r²SCAN gives N on O's site in wurtzite BeO [P63mc] a Q<sub>Bader</sub>(N), q = +4 of 0.06 e, a Q<sub>Bader</sub>(N), q = +3 of -0.21 e, a Q<sub>Bader</sub>(N), q = +2 of -0.76 e, a Q<sub>Bader</sub>(N), q = +1 of -1.13 e, a Q<sub>Bader</sub>(N), q = 0 of -1.81 e and a Q<sub>Bader</sub>(N), q = -1 of -2.50 e.
r²SCAN predicts that N on C's site in B4C [Cm] (on the 2a site with 4 B neighbours at a mean 1.56 Å) has a Q<sub>Bader</sub>(N), q = +1 of -2.33 e and a Q<sub>Bader</sub>(N), q = -1 of -2.30 e.